Simulation summary

Task: estimate the HSE06@PBE result for rhombohedral Ca₃As₂O₈ in R3̄m.
Answer: computed energy gap 5.90 eV

Task: estimate the DFT-PBE result for CaBeZnGe2 in P4/nmm.
Answer: computed energy gap 0.00 eV

Q: What does revPBE+D3(BJ) give for a two-dimensional (2D) nanosheet of InAlSe₂?
A: The computed energy gap is 1.86 eV.

Q: What does DFT-PBEsol give for a (100)-oriented tetragonal SnGeO₄ surface in P4̄2₁m (slab thickness = 4.6 Å)?
A: The computed energy gap is 2.38 eV.